{"compound": "orthorhombic ordered AlTa0.5Nb0.5O4", "space_group": "Immm", "method": "SG4", "directionally averaged hole effective mass (harmonic mean) [m0]": 1.652}
{"compound": "monoclinic TiSTe", "space_group": "C2/m", "method": "LDA", "frequency of the lowest Γ-point optical mode (negative values denote imaginary frequencies) [cm^-1]": 95.06}
{"compound": "Mn2CoSn", "space_group": "F-43m", "system": "+2% biaxial strain in the (111) plane", "method": "WC", "average DOS within approximately ±0.2 eV of the Fermi level [states/eV per atom]": 1.229, "average v_F [10⁵ m/s]": 2.197}
{"compound": "tetragonal ZrPS", "space_group": "P4/nmm", "method": "r2SCAN", "lattice parameter a [Å]": 3.609, "c [Å]": 7.842, "calculated density [g cm⁻³]": 5.014, "average nearest-neighbour interatomic distance [Å]": 2.656}